{"formula": "cubic Y2O3", "sg": "Ia-3, cubic", "case": "H_i-H_i complex, charge +1, spin 1/2, about C1 symmetry, nucleus: O with 4 Y at 2.21 to 2.33 Å, 2.55 Å from the atom with the most spin", "xc": "r2SCAN on HSE06 geometries", "remark": "this charge is never the stable one", "¹⁷O NQCC [MHz]": -0.84, "atomic spin population (Voronoi partitioning) [electrons]": 0.053}